crystal	theory	remark	activation barrier from the adsorbed reactant [eV]
cleavage of chlorine from surface-bound SiCl₂OCH₃, with SiClOCH₃ and Cl both staying adsorbed, on TaSi₂(10-12) terminated by silicon	r2SCAN+rVV10//rev-vdW-DF2	the same calculation in rev-vdW-DF2 missed its lab check; the surface itself rearranges	0.53